{"compound": "Co2NiGa4", "space_group": "I4/mmm", "method": "r2SCAN meta-GGA", "remark": "metallic, and in good metals electrons carry most of the heat", "bulk modulus divided by modulus of rigidity": 2.17, "longitudinal sound velocity [km/s]": 5.48, "transverse elastic wave velocity v_t [km/s]": 2.93, "average acoustic velocity [km/s]": 3.27, "characteristic Debye temperature Θ [K]": 413, "κ_L,min [W/(m K)]": 1.1}
{"compound": "Ca3RhAl3Si2", "space_group": "P-62m", "method": "r2SCAN meta-GGA", "remark": "metallic, and in good metals electrons carry most of the heat", "bulk modulus divided by modulus of rigidity": 1.67, "longitudinal sound velocity [km/s]": 6.41, "transverse elastic wave velocity v_t [km/s]": 3.70, "average acoustic velocity [km/s]": 4.11, "characteristic Debye temperature Θ [K]": 452, "κ_L,min [W/(m K)]": 1.0}
{"compound": "Pd2AuZn9", "space_group": "P4/mmm", "method": "r2SCAN meta-GGA", "remark": "metallic, and in good metals electrons carry most of the heat", "bulk modulus divided by modulus of rigidity": 3.72, "longitudinal sound velocity [km/s]": 4.20, "transverse elastic wave velocity v_t [km/s]": 1.87, "average acoustic velocity [km/s]": 2.11, "characteristic Debye temperature Θ [K]": 260, "κ_L,min [W/(m K)]": 0.75}
{"compound": "HoZnIn", "space_group": "P63/mmc", "method": "r2SCAN meta-GGA", "remark": "metallic, and in good metals electrons carry most of the heat", "bulk modulus divided by modulus of rigidity": 1.45, "longitudinal sound velocity [km/s]": 4.04, "transverse elastic wave velocity v_t [km/s]": 2.42, "average acoustic velocity [km/s]": 2.68, "characteristic Debye temperature Θ [K]": 284, "κ_L,min [W/(m K)]": 0.63}
{"compound": "Ge3Sb3Y10", "space_group": "P-62m", "method": "r2SCAN meta-GGA", "remark": "metallic, and in good metals electrons carry most of the heat", "bulk modulus divided by modulus of rigidity": 1.53, "longitudinal sound velocity [km/s]": 4.83, "transverse elastic wave velocity v_t [km/s]": 2.85, "average acoustic velocity [km/s]": 3.16, "characteristic Debye temperature Θ [K]": 316, "κ_L,min [W/(m K)]": 0.66}
{"compound": "FeIrRuTa", "space_group": "Pmmm", "method": "r2SCAN meta-GGA", "remark": "metallic, and in good metals electrons carry most of the heat", "bulk modulus divided by modulus of rigidity": 2.46, "longitudinal sound velocity [km/s]": 5.05, "transverse elastic wave velocity v_t [km/s]": 2.59, "average acoustic velocity [km/s]": 2.91, "characteristic Debye temperature Θ [K]": 356, "κ_L,min [W/(m K)]": 0.96}
{"compound": "Ag3MgZn3", "space_group": "P63/m", "method": "r2SCAN meta-GGA", "remark": "metallic, and in good metals electrons carry most of the heat", "bulk modulus divided by modulus of rigidity": 3.62, "longitudinal sound velocity [km/s]": 3.95, "transverse elastic wave velocity v_t [km/s]": 1.78, "average acoustic velocity [km/s]": 2.00, "characteristic Debye temperature Θ [K]": 237, "κ_L,min [W/(m K)]": 0.66}
{"compound": "buckhornite (AuBiPb2S3Te2)", "method": "r²SCAN+rVV10", "remark": "metallic, and in good metals electrons carry most of the heat", "bulk modulus divided by modulus of rigidity": 2.26, "longitudinal sound velocity [km/s]": 3.06, "transverse elastic wave velocity v_t [km/s]": 1.62, "average acoustic velocity [km/s]": 1.81, "characteristic Debye temperature Θ [K]": 180, "κ_L,min [W/(m K)]": 0.39}